Calculated properties

TiY3N4 in Pm by r²SCAN (remark: doubtful: the result may have an error that comes from the set-up or the analysis) → Y-site bond distance averaged over the first neighbor shell 2.302 Å
Y2AgP2O in C2/m by r²SCAN → Y-site bond distance averaged over the first neighbor shell 2.269 Å